[r2SCAN+rVV10] CF4 adsorbed on β-Si3N4(0001) with 6.0 OH and 6.0 NH per nm², coverage 0.67 per nm², intact (remark: the surface is metastable, as it has a lower form): shortest non-bonded adsorbate F to surface H distance = 2.44 angstrom, largest change in C-F bond length on adsorption = 0.013 angstrom
[r2SCAN+rVV10] CH2F2 on TiN(111) with surface NH groups at full coverage in the next nitrogen lattice positions, coverage 1.08 per nm², intact (remark: an idealized termination): shortest non-bonded adsorbate F to surface H distance = 2.25 angstrom, largest change in C-F bond length on adsorption = 0.007 angstrom, largest change in C-H bond length on adsorption = 0.001 angstrom
[r2SCAN+rVV10] NF3 on Si(100)-(2×1) where every dimer carries one OH on one atom and one H on the other, the OH always on the same side of the row, coverage 0.85 per nm², intact (remark: at best metastable, as a reacted form is lower in r2SCAN+rVV10): shortest non-bonded adsorbate F to surface H distance = 2.22 angstrom, largest change in F-N bond length on adsorption = 0.014 angstrom
[r2SCAN+rVV10] F2 on 4H-polytype SiC(0001) whose top Si atoms each carry one H, coverage 1.02 per nm², intact (remark: at best metastable, as a reacted form is lower in r2SCAN+rVV10): shortest non-bonded adsorbate F to surface H distance = 2.64 angstrom, largest Δd(F-F) on adsorption = 0.003 angstrom